Li₁₅MnPO₇ (#1)
functional: r2SCAN meta-GGA
E_form: -1.67 eV per atom

barium palladium germanide (Ba₂Pd₃Ge) (#166)
functional: r2SCAN meta-GGA
E_form: -0.59 eV per atom

gold scandium hafnium nitride (AuScHf₂N₂) (#194)
functional: DFT-LDA
E_form: -1.64 eV per atom

hafnium tantalum carbide (HfTaC₂) (#141)
functional: r2SCAN meta-GGA
E_form: -0.92 eV per atom

VFeRuAl (F-43m)
functional: r2SCAN meta-GGA
E_form: -0.47 eV per atom

lithium manganese telluride (Li₂MnTe₂) (#160)
functional: r2SCAN meta-GGA
E_form: -0.85 eV per atom

zinc beryllium telluride (ZnBe₃Te₄) (#156)
functional: r2SCAN+rVV10
E_form: -0.45 eV per atom

alpha-trisodium phosphate (#114)
functional: r2SCAN meta-GGA
E_form: -2.34 eV per atom
experiment: formation enthalpy = -1917.4 kJ/mol (298 K)

scandium niobium carbide (ScNbC₂) (#166)
functional: r2SCAN meta-GGA
E_form: -0.75 eV per atom

RbPtGa6 (P4/mmm)
functional: r2SCAN meta-GGA
E_form: -0.33 eV per atom

nickel technetium oxide (NiTc₂O₈) (#147)
functional: r2SCAN+U
E_form: -1.56 eV per atom

Ca₃N₂ (calcium nitride) (#164)
functional: r2SCAN meta-GGA
E_form: -0.87 eV per atom
experiment: Ca3N2 (pseudo-hexagonal): formation enthalpy = -105 kcal/mol (298 K)

cobalt nickel silicide (Co₂NiSi) (#63)
functional: r2SCAN meta-GGA
E_form: -0.25 eV per atom

KLiIn2S4 (I-42m)
functional: r2SCAN+rVV10
E_form: -1.02 eV per atom

V4Pd2C3 (P-3m1)
functional: r2SCAN meta-GGA
E_form: -0.50 eV per atom

strontium lanthanum germanide (Sr₂La₃Ge₃) (#193)
functional: r2SCAN meta-GGA
E_form: -0.77 eV per atom

calcium aluminum tin nitride (CaAlSnN₃) (#31)
functional: HSE06 hybrid DFT
E_form: -0.75 eV per atom

Sc8ThSi2S9 (C2/m)
functional: r2SCAN meta-GGA
E_form: -1.89 eV per atom

(NH₄)₈IrO₄(IO₄)₇ (#81)
functional: HSE06+D3
E_form: -0.39 eV per atom

Cs₂Li₂SiO₄ (#2)
functional: r2SCAN meta-GGA
E_form: -2.37 eV per atom

CuHg₃₂Be₆SbSe₄₀ (#3), without spin polarization
functional: r2SCAN+rVV10
E_form: -0.31 eV per atom

K₂MgSiS₄ (#125)
functional: r2SCAN+rVV10
E_form: -1.34 eV per atom

magnesium beryllium carbide (MgBeC) (#194)
functional: r2SCAN meta-GGA
E_form: 0.03 eV per atom

Ag₂O (silver oxide) (#72)
functional: r2SCAN meta-GGA
E_form: -0.13 eV per atom
experiment: Ag2O (phase not stated): formation enthalpy = -31 kJ/mol (from decomposition to the elements)

titanium vanadium oxide (TiVO₄) (#109)
functional: r2SCAN+U
E_form: -2.86 eV per atom

Mn31SbO32 (Cm)
functional: r2SCAN+U
E_form: -1.89 eV per atom

MnFe₄NiAl₄ intermetallic (#160)
functional: r2SCAN meta-GGA
E_form: -0.26 eV per atom

copper magnesium telluride (Cu₂MgTe₂) (#164)
functional: r2SCAN meta-GGA
E_form: -0.36 eV per atom

Zr₃Ni₂Zn intermetallic (#123)
functional: r2SCAN meta-GGA
E_form: -0.30 eV per atom

La₃PTe₂ (#71)
functional: r2SCAN meta-GGA
E_form: -1.87 eV per atom

Hf₆N₂Po (#20)
functional: r2SCAN meta-GGA
E_form: -0.94 eV per atom

AuRh2S4 (P2/m)
functional: r2SCAN+rVV10
E_form: -0.37 eV per atom